First-principles data

## reaction [WO2(C2H4NO2)(C2H5NO2)(OH)](aq) ⇌ [WO3(C2H4NO2)(C2H5NO2)]⁻(aq) + H⁺(aq), ligand, in any protonation state: glycinate
DLPNO-CCSD(T)/CBS//B3LYP-D4 plus ωB97M-V/SMD solvation with no outer waters and a literature proton hydration energy results
remark: the same calculation in ωB97M-V/SMD missed its lab check; the method's mean absolute error on like measurements is 4.4 log units
acid dissociation constant (pKa) at 25 °C: 7.1

## gaseous GaC6H16N in the saturated vapor over solid Ga2(NiPr2)2H4, molecular crystal, sp. gr. C2/c, Z(primitive) = 2, assumed isotypic with the Al analogue
r2SCAN+rVV10//rev-vdW-DF2 results
remark: the same calculation in rev-vdW-DF2 missed its lab check on differences between like compounds; melting and decomposition are ignored; a very soft mode may overstate the entropy and pressure
mole fraction x at the 1 Torr vapor-pressure temperature: 0.028

## AlP (F-43m) at a substitutional Sn doping level of 7.6×10²⁰ cm⁻³ (Al-site dopant fraction x = 3.12%), periodic neutral impurities, r2SCAN lattice of the undoped host, spin-orbit coupling neglected
r2SCAN results
remark: the same calculation in HSE06 missed its lab check
calculated Δ(E_C − E_V) on doping for the host-like band edges: -0.017 eV

## hydroxylated α-Al2O3(0001), with 5.1 terminal OH and 5.1 bridging OH per nm², surface O atom (bonded to 3 Al; 2.3 Å below the adsorbate-free surface's top heavy atom) beside the adsorbed product of the step O-H* + ZrCp(NMe2)3 → O-Zr(C5H5)(NMe2)2* + HNMe2, coverage 0.73 per nm²
r2SCAN on r2SCAN+rVV10 geometries results
remark: the product may have lower forms
O Bader charge (ground state): -1.65 e
final-state partial charge on O from Bader analysis, including the charge of the core hole: -0.93 e

## amorphous Ga2O3, O atom (bonded to 3 Ga; 2.50 Å from the defect) at an O vacancy (charge 0; the missing O was bonded to 3 Ga; nearest metals Ga at 1.4 Å, Ga at 1.5 Å, Ga at 2.3 Å, Ga at 3.3 Å and Ga at 3.3 Å)
r2SCAN results
remark: not checked against measurements; a learned potential made the glass; with the core hole its sign may differ
initial-state O 1s core-level binding energy shift relative to the O average in the defect-free film: -0.05 eV
initial-state O 1s core-level binding energy shift relative to the same atom in the defect-free structure: 0.33 eV

## the third transition state in the aqueous cleavage of the Si-As bond of SiF3-AsH2 (a cluster model of arsenic-doped silicon) by F⁻, 3 further explicit waters, etchant at 1 mol/L, associative path; at this point: Si-As breaks and 2 H transfers
B3LYP-D4/C-PCM results
distance between the central Si and the leaving As: 3.572 Å
magnitude of the imaginary wavenumber: 53 cm⁻¹

## N2O(ads) → N2(ads) + O(ads) on Ru(0001) with 1.3 nm⁻² of preadsorbed 2,4-dimethylpentadienyl, 1.59 nm² cell, dmpd: 2,4-dimethylpentadienyl
RPBE//rev-vdW-DF2 results
remark: not checked against measurements
energy change of the surface reaction, each species adsorbed on its own: -2.79 eV

## rhenium (P63/mmc, hexagonal), free-standing (10-11) nanofilm (thickness 0.63 nm), 6 atomic layers, both surfaces Re-terminated and cleaved 0.35 Å above the next layer, T = 300 K, transport along [11-2-3]
RPBE on rescaled r2SCAN geometries results
remark: not checked against measurements
width-normalised Sharvin conductance G_Sh/W: 7.18 G₀/nm
ballistic conductance per unit area: 0.873 ×10¹⁵ S/m²
conductance per unit cross section relative to bulk in the ballistic limit: 0.633
conductivity relative to bulk at the same constant relaxation time: 0.277

## a parallel bilayer of CdI2-type ZnBr2 on SnS2 with its upper layer shifted 1/6 of the cell's long diagonal from AbC CaB stacking, sites lettered from the bottom, anions in capitals, strained to a common lattice, AbC AbC is at 1/3
r2SCAN+rVV10 results
remark: not checked against measurements
relative stacking energy (AbC AbC taken as zero): 37.89 meV per unit cell
distance from the top atomic plane of the lower layer to the bottom atomic plane of the upper layer: 3.552 Å
dipole potential step (upper vacuum relative to lower vacuum): 45.6 mV

## cubic Y2O3 (Ia-3), N on O's site next to a vacancy of Y, charge 0, spin 1, on the Y site with 6 O at a mean 2.28 Å, about C1 symmetry, nucleus: Y with 5 O at 2.18 to 2.31 Å and 1 N at 2.75 Å, 2.75 Å from the atom with the most spin
DD-PBE0 on HSE06 geometries results
remark: the isotropic part lacks core polarization
⁸⁹Y isotropic hyperfine coupling constant: -4.88 MHz
anisotropic ⁸⁹Y hyperfine parameter b (A∥ = a + 2b): -1.05 MHz

## uncovered (111) face of CoSi2 with a terminal silicon–cobalt–silicon trilayer, intact adsorbed GaEt3, adsorbed at an areal density of 0.91/nm²
r2SCAN on r2SCAN+rVV10 geometries results
remark: at best metastable, as a reacted form is lower
work function of the adsorbate-covered surface: 5.24 eV

## the aqueous cleavage of the Si-O bond of Si(CH3)(OH)2-OSiH3 (a cluster model of a low-k organosilicate) by water (helped by acetic acid), 3 further explicit waters, etchant at 1 mol/L, associative path
PBE0-D3(BJ)/SMD//B3LYP-D4 results
remark: this method missed its lab check
overall free-energy barrier ΔG‡ (25 °C, largest climb from the reactants or any earlier minimum): 87.8 kJ/mol
log10(k_Eyring/s⁻¹) per bond at 25 °C with 1 mol/L etchant: -2.6

## isolated slab with 6 metal-atom layers built from bulk P21/c HfO2 in the (100) orientation, with 1 × (3 O → 2 N) substitution on each surface per 27 Å² cell
r2SCAN+rVV10 results
remark: not checked against measurements
layer-averaged cation Bader charge (cation layer 1 from the surface, mean of top and bottom): 2.37 e
layer-averaged cation Bader charge (cation layer 2 from the surface, mean of top and bottom): 2.57 e
layer-averaged cation Bader charge (cation layer 3 from the surface, mean of top and bottom): 2.65 e

## trimolybdenum silicide (Pm-3n, cubic), free-standing (100) nanofilm (thickness 0.18 nm), thickness 1 atomic layer(s), Mo/Si surfaces on both sides
r2SCAN results
remark: partly reconstructed from the ideal cut; magnetic here, unlike the bulk, perhaps spuriously; functionals differ widely on its moments
highest atom-resolved magnetic moment: 1.40 μ_B
minimum local magnetic moment (negative if antiparallel to the largest): -1.40 μ_B
net magnetic moment per 3-atom cell (sum of atomic moments): 0.00 μ_B

## ZrO2(-111) (monoclinic, clean surface), Si atom (bonded to 2 H and I, and to O of the surface) of intact adsorbed SiH2I2, adsorbed at an areal density of 0.75/nm²
r2SCAN ΔSCF on r2SCAN+rVV10 geometries results
remark: its lab check passed, but had no case like this; partly dissociated, with a bond stretched by over 18%; at best metastable, as a reacted form is lower
Si 2p3/2 binding energy (referenced to the vacuum level of the adsorbate-free surface, calibrated to one measured line): 106.74 eV

## hexagonal germania, substitutional cadmium on the germanium site
r2SCAN results
minimum Cd–O interatomic distance in charge state +4: 2.16 Å
magnitude of the Cd displacement from its lattice site for defect charge +4: 2.37 Å
minimum Cd–O interatomic distance in charge state +3: 2.05 Å
magnitude of the Cd displacement from its lattice site for defect charge +3: 2.21 Å
minimum Cd–O interatomic distance in charge state +2: 2.02 Å
magnitude of the Cd displacement from its lattice site for defect charge +2: 2.07 Å

## zinc telluride (F-43m, cubic), stretched along [100], otherwise unconstrained
r2SCAN results
remark: past the first instability in r2SCAN
σ_true at 30% tensile strain: 14.8 GPa
σ_true at 32.5% tensile strain: 15.6 GPa
σ_true at 35% tensile strain: 16.2 GPa
σ_true at 37.5% tensile strain: 16.7 GPa
σ_true at 40% tensile strain: 17.0 GPa
σ_true at 42.5% tensile strain: 17.1 GPa

## the aqueous cleavage of the Si-Si bond of SiH2F-SiH3 (a cluster model of silicon) by OH⁻ with N(CH3)4⁺, 3 further explicit waters, etchant at 1 mol/L, its parts already together, associative path
ωB97M-V/C-PCM//B3LYP-D4 results
remark: this method missed its lab check; the change with temperature is unreliable; rough, as its top isn't a saddle
log10 of the reaction rate per bond in 1/s from the Eyring equation at 80 °C with the preassociated etchant complex at 1 M: 7.0

## gas-phase oxidative addition WCp2 + Cl2 → WCp2Cl2
r2SCAN-D4//ωB97X-D3(BJ) results
remark: the same calculation in ωB97M-V missed its lab check on activation energies; strong spin-orbit coupling is left out
enthalpy barrier at 298 K with respect to the free reactants on the triplet potential energy surface: -14.6 kJ/mol

## w-indium nitride, substitutional molybdenum on the indium site, charge state +3, free-carrier scattering neglected, directionally averaged
r2SCAN + T-matrix and Boltzmann transport results
remark: this method missed its lab check on dopants that give free carriers; the defect's scattering is probably a little low; the change in the bonds probably reaches beyond the atoms calculated
k_L (300 K, defect conc. 1e17 cm⁻³): 117 W m⁻¹ K⁻¹
300 K lattice thermal conductivity at a defect density of 1E18 cm-3: 115 W m⁻¹ K⁻¹
phonon contribution to the thermal conductivity at room temperature with 1 × 10¹⁹ defects per cm³: 95.9 W m⁻¹ K⁻¹
phononic thermal conductivity at room temperature with 1 × 10²⁰ defects per cubic centimeter: 52.8 W m⁻¹ K⁻¹
κ_L at room temperature with 1 × 10²¹ defects/cm³: 20.5 W m⁻¹ K⁻¹

## amorphous In-Ga-Zn oxide (In:Ga:Zn = 2:1:3), Zn atom (bonded to 4 O at 1.96 to 2.04 Å), defect-free, quenched sample 4
HSE06 on r2SCAN geometries results
remark: such values missed their lab check; a learned potential made the glass
⁶⁷Zn quadrupolar coupling constant C_Q: 16.9 MHz

## hydroxyl-terminated hexagonal La2O3(0001) with a surface OH density of 10.0 nm⁻², Ta atom (in C6H18N3Ta; bonded to 3 N, and to 3 O of the surface) of the adsorbed product of the step O-H* + O-Ta(NMe2)4* → (O)2Ta(NMe2)3* + HNMe2 (earlier: Ta(NMe2)5 binds at O-H and loses NMe2 as HNMe2), adsorbed at an areal density of 0.83/nm²
r2SCAN ΔSCF on r2SCAN+rVV10 geometries results
remark: its lab check passed, but had no case like this; one of several forms of this termination; the surface is metastable, as it has a lower form; its calibration, in a metal, may not carry over; the product may have lower forms; a little less sure, as it converged slowly; less sure for a transition metal in a compound
Ta 4f7/2 binding energy (referenced to the vacuum level of the adsorbate-free surface, calibrated to one measured line): 28.16 eV

## gaseous AlMe(iPr), name: isopropyl(methyl)aluminium
binary-encounter-Bethe (BEB) theory on G0W0 levels//ωB97X-D3(BJ) results
remark: not checked against measurements
peak position of the electron-impact ionization cross section: 65 eV

## rutile (titanium dioxide), substitutional technetium on the titanium site, charge -1, spin 1, about D2h symmetry, nucleus: Ti with 6 O at 1.86 to 2.05 Å, 2.84 Å from the atom with the most spin, mean of 2 alike
DD-PBE0 on HSE06 geometries results
remark: not checked against measurements
nuclear quadrupole coupling constant C_Q of ⁴⁷Ti: 17.2 MHz